PBEsol (partly with r2SCAN force constants) + T-matrix and Boltzmann transport gives gallium-site lithium in β-gallium oxide (space group C2/m, monoclinic) (defect of charge -2 on a tetrahedral Ga site, directional average, phonon scattering by free carriers not included) (remark: the same calculation in r2SCAN missed its lab check on dopants that give free carriers; the defect's scattering is probably a little low; the change in the bonds probably reaches beyond the atoms calculated) a concentration of defects at which the phonon thermal conductivity at 300 K falls by 10% of 8.1e+19 cm^-3.